Formula & Space group & Case & Theory & Remark & Result \\
\hline
the aqueous cleavage of the Sn-O bond of Sn(CH3)(OH)2-OSn(OH)2CH3 (a cluster model of a tin-oxo resist) by H3PO4 & - & 3 further explicit waters, etchant at 1 mol/L, a path on which the metal first binds the new group & r2SCAN-D4/SMD//B3LYP-D4 & this method missed its lab check; no saddle was found, so a constrained structure stands in for it; includes the metal's uptake of water; the metal may hold too few waters; forms with a further bridge, which can be much lower, were left out & ΔG of TS1 for Sn-O bond formation at 25 °C with respect to the separate reactants -23.5 kJ/mol; relative Gibbs energy of TS3 (Sn-O scission, 25 °C, separated reactants = 0) -32.4 kJ/mol \\
elemental silicon (Si) & Fd$\bar{3}$m & full screw dislocation, Burgers vector 1/2⟨110⟩, line along ⟨110⟩, lowest core structure found, dipole array with cores 19 Å apart & r²SCAN & not checked against measurements; a split core, whose energy depends on the cell; the lowest core is split in two, so its energy depends on the cell & E$_c$ at r$_0$ = b 0.341 eV/Å; dislocation line energy (core + elastic) 0.849 eV/Å \\
asymmetric 43.2° grain boundary (5 -8 4)/(-10 -2 1) (Σ35) in L12 Ni3Si & - & - & r²SCAN & may depend on the cell's size; without spin, though a magnetic state lies lower & radius of the largest sphere containing no nuclei 1.94 Å \\
the aqueous cleavage of the Si-N bond of Si(NH2)3-NHSiH3 (a cluster model of silicon nitride) by F⁻ & - & 3 further explicit waters, etchant at 1 mol/L, associative path & PBE0-D3(BJ)/SMD//B3LYP-D4 & this method missed its lab check & Gibbs free energy of the product complex relative to the separated reactants at 25 °C 13.6 kJ/mol \\
polar o-HfO$_2$ with 3.12% of the cations replaced by Ba and 1.56% of the O sites left vacant as compensation & - & (001) film at +2% biaxial strain, one quasi-random Hf31BaO63 cell & GGA-PBEsol & not checked against measurements & calculated band-gap energy (counting any defect levels) 3.8 eV \\
the gas-phase ion-pair formation e⁻ + WCl4Br → WCl4⁺ + Br⁻ + e⁻ & - & - & B2GP-PLYP-D3(BJ)//ωB97X-D3(BJ) & not checked against measurements & thermochemical threshold at 0 K 7.07 eV \\
α-cristobalite SiO$_2$(101) at a coverage of 4.9 NH$_2$ nm⁻² & - & band of the Si-N stretch of NH2 bonded to Si (mixed with the motion of the slab's own bonds; 7 modes per cell), 1.6 nm² cell & r2SCAN+rVV10 & not checked against measurements; one of several forms of this termination & infrared intensity I$_⊥$ (per cell, field perpendicular to the surface plane) 1.9 km/mol \\
4H-carborundum & - & Ru-for-C substitution, on the 2a site with 4 Si neighbours at a mean 1.89 Å, in the growth that favours it most, with chemical potentials relative to the elements of -0.84 eV for Ru and -0.11 eV for C & r2SCAN with HSE06 band edges & not converged with the cell's size; not checked against measurements & E$_{form}$ at the VBM (q = +2) 4.33 eV; E$_{form}$ at the VBM (q = +1) 4.95 eV; E$_{form}$ at the VBM (q = 0) 5.91 eV; E$_{form}$ at the VBM (q = -1) 8.85 eV; E$_{form}$ at the VBM (q = -2) 11.89 eV; defect formation energy at mid-gap 5.91 eV \\
gaseous Ti(C5Me5)(OMe)3 & - & name: trimethoxo(pentamethylcyclopentadienyl)titanium & ωB97M-V//ωB97X-D3(BJ) & not checked against measurements & vertical ionization potential 7.76 eV; IP_ad 7.06 eV; adiabatic electron affinity 0.57 eV; vertical detachment energy of the anion 1.11 eV \\
gas-phase dissociation AlH2(NHtBu) → AlH(NHtBu) + H & - & - & CCSD(T)//ωB97X-D3(BJ) & not checked against measurements & energy required to break the bond at T = 0 K 3.64 eV \\
electron-attachment-induced fragmentation of vapor-phase C$_2$H$_5$I into CH$_3$CHI⁻ and neutral H & - & parent molecule: iodoethane & PBE0-D3(BJ)//ωB97X-D3(BJ) & not checked against measurements & thermochemical threshold at 0 K 3.25 eV \\
CH$_2$N adsorbed on HfN(100) exposing both Hf and N atoms & - & - & rev-vdW-DF2 & the program warned about an electronic state & nearest-neighbour N_ads–Hf_surf distance 2.04 Å; internal C-H bond length of the adsorbate 1.11 Å; internal C-N bond length of the adsorbate 1.26 Å \\
corundum (aluminum(III) oxide) & - & complex of a C-for-Al substitution and a N-for-O substitution, charge +1, spin 1/2, about C1 symmetry & DD-PBE0 on HSE06 geometries & this charge is never the stable one & integrated spin density summed over all Al sites 0.00 electrons; integrated spin density summed over all C sites 0.01 electrons; integrated spin density summed over all N sites 0.66 electrons; integrated spin density summed over all O sites 0.33 electrons \\
sodium interstitial in amorphous Zr$_2$Al$_2$O$_7$ & - & Fermi level at mid-gap & r2SCAN+rVV10 on r2SCAN geometries & not checked against measurements; a learned potential made the glass & preferred charge state 1 e \\
amorphous InGaZnO4 of low density (4.75 g/cm³) & - & O atom (bonded to 2 In and 1 Zn; 3.26 Å from the defect) at interstitial H (charge -1; as H on metal; nearest metals Zn at 1.6 Å, In at 2.5 Å, Zn at 2.7 Å, Zn at 3.0 Å and In at 3.1 Å) & LAK on r2SCAN geometries & such values missed their lab check; a learned potential made the glass; usually not the lowest form at this charge; includes a lasting rearrangement of the glass & ¹⁷O QCC (C_Q) 4.19 MHz \\
gas-phase SiCl$_2$(OH)⁺ production via e⁻ + SiCl$_2$(OH)$_2$ → SiCl$_2$(OH)⁺ + OH + 2e⁻ & - & - & PBE0-D3(BJ)//ωB97X-D3(BJ) & not checked against measurements & thermochemical threshold at 0 K 13.02 eV \\
Ru substituting for Al at the coincidence interface of RuAl(110) with Ti-terminated TiN(111) & - & one antisite atom per 1.64 nm², matched at 13:21 surface cells, rotated by 11.3°, TiN strained by 1.7% and -1.2% & r²SCAN & this method missed its lab check; an idealized interface, with no sites tried inside the TiN; the conductor would break within itself first & Rice–Wang ΔW$_{sep}$ per antisite atom, antisite on the RuAl fracture surface (negative = embrittling) 0.32 eV; change in the work of separation per unit area for an antisite atom on the RuAl fracture surface 0.03 J/m² \\
C–H bond cleavage in adsorbed 1,3-cyclohexadiene to give cyclo[CH$_2$CHCHCHCHCH]* and H* on Ru(10$\bar{1}$1) & - & chd: 1,3-cyclohexadiene & r2SCAN+rVV10//rev-vdW-DF2 & not checked against measurements & energy of reaction with all species adsorbed separately -0.71 eV \\
B$_2$H$_6$ on clean InP(110) & - & coverage 0.68 per nm², intact & rev-vdW-DF2//r2SCAN+rVV10 & the same calculation in r2SCAN+rVV10 missed its lab check & electronic adsorption energy ΔE$_{ads}$, exothermic negative -0.33 eV \\
AlH$_2$(CH$_2$CHCH$_2$)* → AlH(CH$_2$CHCH$_2$)* + H* on Al/Ir-terminated IrAl(110) & - & - & optB88-vdW//rev-vdW-DF2 & this method puts whole depositions too far uphill; a bond is so stretched that an adsorbate may be little more than its pieces & energy of reaction with all species adsorbed separately -0.12 eV \\
GaP(001)-(2×2):H & - & reaction InCl(g) → InCl* (adsorption of a growth species), one H on each dimer, 1.18 nm² cell & r2SCAN+rVV10 & not checked against measurements & adsorption energy (negative if bound) -0.86 eV \\
CH$_2$CHCHCCH$_2$ on the Ni/Si-terminated NiSi(010) surface (b < a < c setting) & - & - & r2SCAN+rVV10//rev-vdW-DF2 & the same calculation in rev-vdW-DF2 missed its lab check on binding energies & Gibbs free energy change on adsorption (harmonic) at 200 °C and 10 Pa -2.36 eV; Gibbs free energy change on adsorption (harmonic) at 300 °C and 10 Pa -2.04 eV; Gibbs free energy change on adsorption (harmonic) at 400 °C and 10 Pa -1.72 eV \\
H2 adsorbed on Al/Sc-terminated Al3Sc(111) precovered with 10.3 H per nm² & - & 1.16 nm² cell & rev-vdW-DF2 & - & Bader net charge Q$_{ads}$ -0.06 e; ΔΦ (after minus before adsorption) -0.06 eV; maximum harmonic vibrational wavenumber of the adsorbate 3776 cm^-1 \\
O-site Cl dopant in amorphous InGaZnO (In/Ga/Zn = 2/1/2) & - & at an O site originally bonded to Ga at 1.94 Å, Zn at 1.98 Å, Zn at 1.99 Å, In at 2.22 Å, Fermi level at the conduction band minimum, against ½Cl2 and ½O2 & DD-PBE0 & a learned potential made the glass; not checked against measurements; one site in one model; includes a lasting rearrangement of the glass & E$_f$ (q = -1) 3.44 eV \\